We ran r2SCAN+rVV10 on Y8GeTe3Se3 (#166) and found that its elastic modulus c11 is 116 GPa, its elastic modulus c12 is 35.2 GPa, its elastic modulus c13 is 48.0 GPa, its elastic modulus c33 is 99.9 GPa, its elastic modulus c44 is 51.0 GPa and its elastic modulus c14 is -18.9 GPa.
We ran r2SCAN+rVV10 on La6CrGe2Se14 (#1) and found that its elastic modulus c44 is 28.8 GPa, its elastic modulus c55 is 33.5 GPa, its elastic modulus c66 is 32.8 GPa, its elastic modulus c14 is 0.2 GPa, its elastic modulus c15 is 0.0 GPa and its elastic modulus c16 is -0.7 GPa.
When CaTiIr (#129) is calculated with DFT (r2SCAN), the elastic modulus c11 is 102 GPa, the elastic modulus c12 is 89.6 GPa, the elastic modulus c13 is 58.6 GPa, the elastic modulus c33 is 63.7 GPa, the elastic modulus c44 is 16.3 GPa and the elastic modulus c66 is 37.0 GPa.
We ran DFT (r2SCAN) on Gd3MnB7 (Cmcm) and found that its elastic modulus c11 is 293 GPa, its elastic modulus c12 is 87.5 GPa, its elastic modulus c13 is 76.0 GPa, its elastic modulus c22 is 292 GPa, its elastic modulus c23 is 72.2 GPa and its elastic modulus c33 is 330 GPa.
We ran DFT (r2SCAN) on NiMnPdS4 (#74) and found that its elastic modulus c11 is 139 GPa, its elastic modulus c12 is 70.3 GPa, its elastic modulus c13 is 74.5 GPa, its elastic modulus c22 is 150 GPa, its elastic modulus c23 is 83.6 GPa and its elastic modulus c33 is 139 GPa.
We ran DFT (r2SCAN) on Ag2Zn4Ga (#12) and found that its elastic modulus c11 is 181 GPa, its elastic modulus c12 is 54.6 GPa, its elastic modulus c13 is 49.9 GPa, its elastic modulus c22 is 138 GPa, its elastic modulus c23 is 64.7 GPa and its elastic modulus c33 is 148 GPa.
We ran r2SCAN+U on MgV2O4 (#1) and found that its elastic modulus c44 is 64.1 GPa, its elastic modulus c55 is 60.9 GPa, its elastic modulus c66 is 73.5 GPa, its elastic modulus c14 is 19.1 GPa, its elastic modulus c15 is -0.3 GPa and its elastic modulus c16 is 1.3 GPa.
We ran r2SCAN+rVV10 on CaGa2I8 (#12) (remark: elastically unstable) and found that its elastic modulus c11 is 14.9 GPa, its elastic modulus c12 is 9.6 GPa, its elastic modulus c13 is 5.8 GPa, its elastic modulus c22 is 9.0 GPa, its elastic modulus c23 is 5.9 GPa and its elastic modulus c33 is 23.0 GPa.
When LiNb10O18 (#14) is calculated with DFT (r2SCAN), the elastic modulus c44 is 110 GPa, the elastic modulus c55 is 94.0 GPa, the elastic modulus c66 is 114 GPa, the elastic modulus c15 is -1.8 GPa, the elastic modulus c25 is -2.0 GPa and the elastic modulus c35 is 5.5 GPa.
We ran DFT (r2SCAN) on Ni3Pt2Si2 (C2/m) and found that its elastic modulus c46 is -18.4 GPa.
We ran DFT (r2SCAN) on Ag5Pb2O6 (#162) and found that its elastic modulus c11 is 131 GPa, its elastic modulus c12 is 84.7 GPa, its elastic modulus c13 is 86.8 GPa, its elastic modulus c33 is 206 GPa, its elastic modulus c44 is 8.6 GPa and its elastic modulus c15 is -0.6 GPa.
We ran DFT (r2SCAN) on TaVO5 (P4/n) and found that its elastic modulus c16 is -1.9 GPa.